Computed values

[DFT-r2SCAN] PtPdAgGa (P4mm), neutral Pt-on-Pd antisite, 32-atom cell, from the pure elements: E_form = 0.0 eV
[r2SCAN+D3(BJ)-ATM] rhombohedral ZrTi3NbN5 (R3m), V_Nb^× defect, 40-atom cell, from the pure elements (remark: doubtful: it includes the strain energy of another functional's geometry): E_form = 1.3 eV
[DFT-r2SCAN] monoclinic ordered Ta0.125Nb0.875As0.25P0.75 (Cm), V_As^× defect (next to 6 Nb), 32-atom cell, from the pure elements: E_form = 3.9 eV
[DFT-HSE06] hexagonal BaPt4Al6 (P-6m2), V_Pt^× defect (8-fold site), 33-atom cell, from the pure elements (remark: doubtful: it includes the strain energy of another functional's geometry): E_form = 3.0 eV
[BLYP] Sn6Ge3Si (Cm), neutral Sn vacancy (site 3 of 6), 30-atom cell, from the pure elements (remark: doubtful: it includes the strain energy of another functional's geometry): E_form = -0.2 eV
[DFT (LDA)] monoclinic Mo2Si3C5 (Cm), H_i^× defect, 30-atom cell, from the pure elements (remark: doubtful: it includes the strain energy of another functional's geometry): E_form = 0.3 eV
[DFT-r2SCAN] LaAg6Al6 (C2/m), neutral La interstitial, 26-atom cell, from the pure elements: E_form = 4.1 eV
[DFT-r2SCAN] hexagonal CaLa2Ag6 (P6/mmm), V_Ag^× defect, 27-atom cell, from the pure elements: E_form = 0.9 eV
[DFT-HSE06] MgZr2In (I4/mmm), neutral N interstitial, 32-atom cell, from the pure elements (remark: doubtful: it includes the strain energy of another functional's geometry): E_form = -2.5 eV
[DFT-HSE06] monoclinic Ag6ZnGa5 (C2/m), Ga_Ag^× defect (site 2 of 2), 36-atom cell, from the pure elements (remark: doubtful: it includes the strain energy of another functional's geometry): E_form = 0.2 eV
[vdW-DF-cx] rhombohedral MgBiO3 (R-3), Li_i^× defect, 70-atom cell, from the pure elements (remark: doubtful: it includes the strain energy of another functional's geometry): E_form = -2.1 eV
[PET-OMat-S (machine-learned potential)] orthorhombic Mo3VTe8 (Imm2), v_Mo^× defect (site 2 of 2), 24-atom cell, from the pure elements (remark: doubtful: it includes the strain energy of another functional's geometry): E_form = 2.4 eV